Calculated properties

According to PBEsol on HSE06 geometries, a Ga_N center in wurtzite gallium(III) nitride [P63mc] (charge -1, spin 1/2, about Cs symmetry, nucleus: Ga with 4 N at 1.92 to 1.96 Å, 4.99 Å from the atom with the most spin, mean of 2 alike) has a ⁶⁹Ga quadrupole coupling constant of 5.63 MHz and a Voronoi atomic spin population ρ of 0.008 electrons.